[HSE06] sodium silver carbide NaAgC2 in #123, (110) face, 15.8 Å thick layer: VBM depth below vacuum = 6.0 eV
[PBEsol] Ba2In6Sn in P-3m1: V/N = 29 Å³ per atom
[BEEF-vdW] Te2Br in Pnma, Cl substituting for Br (site 2 of 2), 1 in 16: theoretical width of the largest electronic gap close to E_F = 0.435 eV, theoretical E_gap (HOMO-LUMO) = 0.435 eV; vs lab value: undoped Te2Br (phase not stated): optical gap 0.6 eV (powder, diffuse reflectance)
[r²SCAN] ordered HfSn0.5Ge0.5O4 in #12, neutral V_Hf, 36-atom simulation cell: average outward breathing displacement of the defect's nearest neighbours = 0.109 Å, maximum change in position of a host atom = 0.390 Å
[PET-MAD-S 1.6 (machine-learned potential)] Mg2BiN in R-3m: B_0 = 67 GPa
[WC] Ag4Al in I4/m: N(E) within ~0.2 eV of E_F = 0.285 states/eV per atom
[r²SCAN+D3(BJ)-ATM] Hf2Zr2S5Te3 in Pm, sheet, 2 layers: N(E) within ~0.2 eV of E_F = 0.104 states/eV per atom
[r²SCAN] InGa6PN3Sb3 in #8: formation enthalpy = -0.1 eV atom⁻¹
[rMS-RPBEl] tantalum niobium vanadium carbide Ta4NbV3C8 in #25, P_C (site 4 of 6), site fraction 1/16 (remark: doubtful: it includes the strain energy of another functional's geometry): energy of substitution = 1.9 eV
[PBEsol] Co2Pd3Ni4 intermetallic in #12, (001) face, 22.0 Å thick layer: ⟨d_NN⟩ = 2.452 Å, separation of the film's two opposite outermost atomic planes = 20.46 Å, closest atom–atom distance = 2.336 Å
[r²SCAN+D3(BJ)] YLuCl2Br4 in C2: theoretical bandgap = 4.4 eV
[PET-OMat-S (machine-learned potential)] Pt3Au intermetallic in #12, Ag_Au, site fraction 1/9: energy of substitution = -0.2 eV
[r²SCAN+D3(BJ)] In2Ga4N5As in P3, neutral Ga vacancy (4-fold site), 36-atom cell, from the pure elements: formation enthalpy = 7.7 eV
[r²SCAN] Cd7S2Se3Te2 in #8, Bi_Te (site 1 of 2), site fraction 1/6: lattice parameter along the a axis = 7.539 Å, cell length b = 4.352 Å, cell length c = 25.35 Å, average distance from the impurity site to the 4 nearest atoms = 2.814 Å, ΔV_atom/V_atom = 0.099 %
[HISS] ordered Hf0.6Zr0.4C in #139: N(E) within ~0.2 eV of E_F = 0.080 states/eV per atom
[PBEsol+DMFT] ScFeIrRh intermetallic in #216, (110) face, 6.5 Å thick layer: theoretical bandgap = 0.0 eV